| formula | space group | theory | minimum plasma energy over polarizations [eV] | ωp,mid/ωp,max (principal values) | solar absorptance of a flat surface [%] | visible light transmission (VLT) at 10 nm film thickness [%] | −Re(ε)/Im(ε) at a wavelength of 633 nm | reflectance R at λ = 633 nm [%] |
|---|---|---|---|---|---|---|---|---|
| tetragonal Rb4O | I4/mmm | r²SCAN | 2.41 | 1 | 53 | 90 | 0.54 | 36 |